{"formula": "orthorhombic LiHTe", "sg": "Pmc21", "xc": "PET-OMAD-S+D3(BJ) (machine-learned potential)", "E_form [eV atom⁻¹]": -0.37}
{"formula": "hexagonal Hg3S2Te", "sg": "P63mc", "xc": "SevenNet-0 (machine-learned potential)", "E_form [eV atom⁻¹]": -0.13}
{"formula": "rhombohedral LaLuAsBi", "sg": "R3m", "xc": "PBEsol", "E_form [eV atom⁻¹]": -1.17}
{"formula": "ScC2", "sg": "C2/m", "xc": "PBEsol", "E_form [eV atom⁻¹]": -0.33}
{"formula": "trigonal Al3B5Sb5As3", "sg": "P3m1", "xc": "r2SCAN", "E_form [eV atom⁻¹]": 0.22}
{"formula": "cubic RbCdF3", "sg": "Pm-3m", "xc": "PBEsol+D3(BJ)", "E_form [eV atom⁻¹]": -2.45}
{"formula": "hexagonal YCo2In", "sg": "P63/mmc", "xc": "r2SCAN", "E_form [eV atom⁻¹]": -0.10}
{"formula": "monoclinic Ag2ZnSnSTe3", "sg": "Cm", "xc": "LDA", "remark": "doubtful: it includes the strain energy of another functional's geometry", "E_form [eV atom⁻¹]": -0.19}
{"formula": "tetragonal AgCo3Al4", "sg": "P4/mmm", "xc": "SCAN", "remark": "doubtful: it includes the strain energy of another functional's geometry", "E_form [eV atom⁻¹]": -0.53}
{"formula": "monoclinic VMoS4", "sg": "C2/m", "xc": "vdW-DF2", "remark": "doubtful: it includes the strain energy of another functional's geometry", "E_form [eV atom⁻¹]": -0.91}
{"formula": "monoclinic CHN5Te3", "sg": "Cc", "xc": "PBEsol", "remark": "doubtful: it includes the strain energy of another functional's geometry", "E_form [eV atom⁻¹]": 0.44}
{"formula": "orthorhombic Ag3Sn5", "sg": "Pmmm", "xc": "optB88-vdW", "remark": "doubtful: it includes the strain energy of another functional's geometry", "E_form [eV atom⁻¹]": 0.09}